First-principles data

Crystal	System	Functional	Remark	Result
aqueous-phase [Mg(C6H5O2)(H2O)4]+	octahedral, singlet, ligand bound by 1 phenolic O and 1 phenolic OH, protonated at coordinated phenolic O; ligand, in any protonation state: catecholate	B3LYP-D4/C-PCM with no outer waters	-	maximum harmonic vibrational wavenumber 3840 cm-1
amorphous multicomponent oxide with In, Ga and Zn cations in a mole ratio of 1:4:1	O atom (bonded to 1 In, 1 Ga and 1 Zn at 1.85 to 2.04 Å), melt-quench model no. 6, without defects	r2SCAN	such values missed their lab check; a learned potential made the glass	nuclear quadrupole coupling constant C_Q of ¹⁷O 4.63 MHz; asymmetry ηQ of the quadrupole coupling tensor 0.38